Calculated properties

Task: estimate the r2SCAN+SOC result for PTaC2 (R3m).
Answer: electronic DOS in a window of about ±0.2 eV centered on the Fermi energy 0.617 states/eV per atom and average band velocity magnitude at E_F 2.708 10⁵ m/s

Task: estimate the DFT-PBEsol result for N substituting for O (next to 2 Mg and 2 Ti) in MgZrTiO5 (Amm2) (10% N) (remark: doubtful: two programs disagree under PBEsol).
Answer: largest on-site spin moment 0.480 μB

Q: What does DFT (LDA) give for a neutral Si-on-Ge antisite (site 1 of 5) in SiGe5N8 (Pm) (28-atom cell, from the pure elements) (remark: doubtful: it includes the strain energy of another functional's geometry)?
A: The defect formation enthalpy ΔH_f is -2.44 eV.

Task: estimate the DFT-PBE result for In2GaAlAs4 (Pm).
Answer: average nearest-neighbor distance for arsenic atoms 2.515 Å

Q: What does DFT-r2SCAN give for a two-dimensional (2D) nanosheet of Si4H (with Br for the outermost H)?
A: The calculated direct gap E_g,dir is 1.897 eV.

Q: What does DFT-PBE give for the (11-20) surface of NaLuS2 (R-3m) (5.8 Å film)?
A: The conduction band minimum below the vacuum level is 2.55 eV.

As measured, SiO2 (phase not stated) has an electron affinity of 0.9 eV.
Task: estimate the HSE06@PBE result for a (001)-oriented surface of low cristobalite (silica) (8.9 Å film).
Answer: conduction band minimum below the vacuum level 4.03 eV

Q: What does DFT-PBE give for Si3GeN4O2 (P1)?
A: The direction-averaged optical dielectric constant is 3.526 and the directionally averaged long-wavelength refractive index is 1.878.

Task: estimate the DFT-PBEsol result for α′-CoFe (110) (10.0 Å film).
Answer: net magnetization 2.24 μB per atom

Q: What does r2SCANh give for Cd2BiSbGa2S8 (C2) (remark: doubtful: it includes the strain energy of another functional's geometry)?
A: The energy of mixing ΔE_mix (reference states: CdBiGaS4 and CdSbGaS4, both in space group I-4) is 0.390 meV/atom.

Experiment gives bulk Ag2O (Pn-3m) a band gap of 1.4 eV.
Task: estimate the DFT-HSE06 result for cuprite-type silver oxide (111) (10.9 Å film).
Answer: calculated E_g 1.50 eV

Task: estimate the DFT-PBE result for substitutional Pt on the Fe site (Pt_Fe) in Cr3Fe3Ir2 (P-6m2) (1 in 9).
Answer: electronic DOS in a window of about ±0.4 eV centered on the Fermi energy 1.010 states/eV per atom

Q: What does SevenNet-0+D3(BJ) (machine-learned potential) give for In3GaTeSe3 (Cm)?
A: The average volume per atom is 29.7 Å3/atom.

Task: estimate the DFT (LDA) result for SnSi2Ge3 (010) (Imm2) (12.1 Å film, hydrogen-capped) (remark: doubtful: it includes the strain energy of another functional's geometry).
Answer: excess energy per unit surface area vs. the bulk and free H2 molecules 0.093 J/m²

Q: What does LAK give for substitutional Sc on the Y site (Sc_Y) in YB2C2 (P4/mbm) (1 in 8) (remark: doubtful: it includes the strain energy of another functional's geometry)?
A: The energy of substitution is 0.57 eV.

Task: estimate the r2SCAN+rVV10 result for a two-dimensional (2D) nanosheet of Mg3ICl5 (P31m) (2 layers).
Answer: ionization potential (IP) 7.51 eV